Y6IrSi2 (No. 189) by r²SCAN => magnetic moment at the Si site -0.06 μB
Ba8SrPd4 (No. 12) by r²SCAN => magnetic moment at the Sr site 0.07 μB
LaCrTaO6 (No. 163) by r2SCAN+U => magnetic moment at the Cr site 1.70 μB
La2YAs2 (No. 127) by r2SCAN+rVV10 => magnetic moment at the La site 0.07 μB, magnetic moment at the Y site 0.11 μB